Simulation summary

Task: estimate the optB88-vdW result for Fe11Si5 in Pm-3m.
Answer: density of states within about 0.4 eV of the Fermi level 0.765 states/eV per atom, spin polarisation near the Fermi level 41.79 % and largest spin moment on one atom 2.506 μB